1. LuNi<sub>2</sub>TaO<sub>6</sub> (R3, #146): r²SCAN bulk modulus 180 GPa
2. ordered SrZnGe<sub>0.5</sub>Sn<sub>0.5</sub> (P-6m2, #187): PBEsol bulk modulus 46 GPa